Computed values

Calculations on Zr(NMe2)4 adsorbed on a free monolayer of h-BN (intact molecule, surface coverage 0.74 nm^-2) with r2SCAN+rVV10 yield a total Bader charge summed over the adsorbate atoms, net of nuclear charge of 0.01 e and a vacuum energy level shift on adsorption of 0.00 eV. With rev-vdW-DF2, we obtain for SiH<sub>2</sub>I<sub>2</sub> on Ru/Si-terminated CsCl-type RuSi(110) precovered with 7.2 Cl atoms per square nanometre (cell cross-section 0.97 nm^2) (remark: the layer rearranges into a higher form than its reference, and a lower one may exist; an adsorbed state may be short-lived) a q<sub>Bader</sub>(ads) of 0.26 e, an adsorption-induced work function change of -0.63 eV and a highest-frequency harmonic mode of the adsorbate of 2239 cm-1. With r2SCAN+rVV10, we obtain for WF<sub>6</sub> on the (0001) surface of low quartz, α-SiO<sub>2</sub>, with 9.7 F per nm² (intact molecule, surface coverage 0.70 nm^-2) a total Bader charge summed over the adsorbate atoms, net of nuclear charge of 0.00 e and a vacuum energy level shift on adsorption of -0.04 eV. Calculations on atomic F adsorbate on Si-terminated tetragonal WSi<sub>2</sub>(112) with a preadsorbed F density of 9.6 per nm² (cell cross-section 1.24 nm^2) with rev-vdW-DF2 (remark: the surface itself rearranges; may include a further rebuilding of the surface) yield a q<sub>Bader</sub>(ads) of -0.85 e, an adsorption-induced work function change of 0.14 eV and a highest-frequency harmonic mode of the adsorbate of 638 cm-1.